Calculated properties

crystal, functional, remark, Γ_ex per path for step descent at 25 °C [s⁻¹], Γ_ex per path for step descent at 100 °C [s⁻¹], Γ_ex per path for step descent at 250 °C [s⁻¹], Γ_ex per path for step descent at 400 °C [s⁻¹]
a single Ru adatom at an A step (with a square microfacet) of fcc Co(111), transition-state theory on r²SCAN+rVV10 with RPBE's prefactor, "this method missed its lab check on barriers; the prefactor is assumed, and may be tenfold off", 63000, 2e+06, 1.1e+08, 9.4e+08
one adsorbed molybdenum atom at a step with a triangular microfacet (B type) on the (111) surface of gold, transition-state theory on r²SCAN+rVV10, "this method missed its lab check on barriers; the adatom is metastable, as it's lower once it enters or rearranges the surface; the prefactor is assumed, and may be tenfold off; only a scale, as the barrier is under 3 kT", 1.5e+11, 2.3e+11, 3.7e+11, 4.9e+11
"a single Ir adatom at a B step (with a triangular microfacet), with Sn in every second site of its edge, of Ir(111)", transition-state theory on r²SCAN+rVV10, "this method missed its lab check on barriers; the search for paths was incomplete; the adatom is metastable, as it's lower once it enters or rearranges the surface; a saddle lies slightly off the traced path; the program warned about an electronic state; the added element's arrangement is assumed; the prefactor is assumed, and may be tenfold off", 1.5e+07, 1.6e+08, 2.5e+09, 1.1e+10
"Ag monomer at a B step, the kind with triangular microfacets, on Ag(111)", transition-state theory on PBEsol with r²SCAN+rVV10's prefactor, "the same calculation in r2SCAN+rVV10 missed its lab check on barriers; the prefactor is assumed, and may be tenfold off", 2e+08, 1.2e+09, 8.9e+09, 2.7e+10
"a single Mo adatom at a close-packed step, with W in every second site of its edge, of Mo(110)", transition-state theory on RPBE with r²SCAN+rVV10's prefactor, "the same calculation in r2SCAN+rVV10 missed its lab check on barriers; the added element's arrangement is assumed; the prefactor is assumed, and may be tenfold off", 0.090, 44, 50000, 2.5e+06
single Ru adatom at a square-microfaceted A step of Ru(0001) whose edge has Ta in every third site, transition-state theory on RPBE with PBEsol's prefactor, "the same calculation in r2SCAN+rVV10 missed its lab check on barriers; the added element's arrangement is assumed; the prefactor is assumed, and may be tenfold off", 1300, 99000, 1.4e+07, 2.3e+08
Ir adatom at a close-packed Cu(100) step, transition-state theory on PBEsol with r²SCAN+rVV10's prefactor, "the same calculation in r2SCAN+rVV10 missed its lab check on barriers; the adatom is metastable, as it's lower once it enters or rearranges the surface; the prefactor is assumed, and may be tenfold off", 40000, 1.5e+06, 9.7e+07, 9.7e+08
single Rh adatom at a B-type step on Rh(111) with Ge in every other edge site, transition-state theory on PBEsol, "the same calculation in r2SCAN+rVV10 missed its lab check on barriers; the adatom is metastable, as it's lower once it enters or rearranges the surface; the added element's arrangement is assumed; the prefactor is assumed, and may be tenfold off; only a scale, as the barrier is under 3 kT", 4e+11, 5.5e+11, 8.1e+11, 1e+12